{"formula": "tetragonal AuPtSr4", "sg": "P4/mmm, no. 123", "xc": "LAK", "theoretical band gap [eV]": 0.00}
{"formula": "Au4CuGaAs", "sg": "P4/mmm", "xc": "HSE06", "remark": "doubtful: it relaxed to a cell whose proportions differ from the given one's by over 8%", "theoretical band gap [eV]": 0.00}